TaAl3 (I4/mmm), D022 structure, in hydrostatic tension by r²SCAN => Ta-Al bond length (most elongated bond) at an average linear strain of 0% 2.861 Å, Ta-Al bond length (most elongated bond) at an average linear strain of 0.8% 2.884 Å, Ta-Al bond length (most elongated bond) at an average linear strain of 2% 2.919 Å, Ta-Al bond length (most elongated bond) at an average linear strain of 4% 2.977 Å, Ta-Al bond length (most elongated bond) at an average linear strain of 6% 3.035 Å, Ta-Al bond length (most elongated bond) at an average linear strain of 8% 3.093 Å